Compound; System; Method; Remark; Energy change on adsorption of the intact molecule (negative if bound) [eV]
model SiOCH: methylated a-SiO₂, 2.8 Si-CH₃ nm⁻², 1.4 OH nm⁻²; butanethiol adsorbed, lateral cell area: 1.45 nm²; r²SCAN+rVV10; "not checked against measurements; one patch of a glass that a learned potential made; the slab may have a lower form"; -0.76